orthorhombic Ba$_5$Sb$_4$ [Cmce, orthorhombic], (001) facet, 18.0 Å film
functional: DFT-PBEsol
IP: 2.50 eV

ordered Sb$_2$Se$_{1.5}$Te$_{1.5}$, neutral Te vacancy (V$_\text{Te}$) (site 1 of 3) in a sheet, 20-atom cell
functional: PBE0@PBE
remark: doubtful
IP: 5.46 eV

orthorhombic KCaClBr$_2$ [Cmcm, orthorhombic], (100) facet, 8.4 Å film
functional: r²SCAN+D3(BJ)-ATM
IP: 6.29 eV

monoclinic Be$_2$HgZnSe$_4$ [Cm, monoclinic], (010) facet, 7.7 Å film
functional: DFT-r2SCAN
IP: 6.03 eV

monoclinic ordered MoS$_{1.5}$Te$_{0.5}$ [C2/m, monoclinic], 2D sheet, 1 layer
functional: HSE12s
remark: doubtful
IP: 5.38 eV

trigonal Cd$_3$ZnS$_2$Te$_2$ [P3m1, trigonal], (11$\bar{2}$0) facet, 6.4 Å film
functional: DFT-HSE06
IP: 6.16 eV

monoclinic Bi$_2$Ti$_2$O$_7$ [C2/m, monoclinic], (110) facet, 16.7 Å film
functional: DFT-PBEsol
IP: 6.22 eV

SrPbSe2 [R-3m], (11-20) surface, 4.4 Å film
functional: DFT-r2SCAN
IP: 4.85 eV